Calculated properties

ordered CdSe0.6Te0.4 (Imm2) by DFT (r2SCAN) (remark: doubtful: two programs disagree under PBEsol) → nearest-neighbor distance averaged over all atoms 2.692 Å, b 22.30 Å